Calculated properties

At the r2SCAN+SOC level, the point defect Ir_Nb in CrB-type NbB (sublattice concentration 1/14) shows a D(E) averaged from about 0.4 eV below to about 0.4 eV above EF of 0.311 states/eV per atom.
According to r2SCAN, RbNaPb2As2 [No. 156] has a harmonic mean of the directional hole effective masses of 0.377 m_0.
According to PBEsol, the point defect As_i (q = 0) in La2Co4Ge3As [No. 99] (30 atoms per supercell) has a D(E) averaged from about 0.4 eV below to about 0.4 eV above EF of 0.719 states/eV per atom, a spin polarization near EF of 3.52 %, a net μ_spin per cell of 6.189 μB and a largest atomic spin magnetic moment of 0.716 μB.
At the r2SCAN+D3(BJ) level, an ultrathin sheet of Mo4ReS9Te [No. 8] (1-layer slab) shows a D(E) averaged from about 0.2 eV below to about 0.2 eV above EF of 0.286 states/eV per atom, a spin polarization near EF of 6.74 % and a largest atomic spin magnetic moment of 0.430 μB.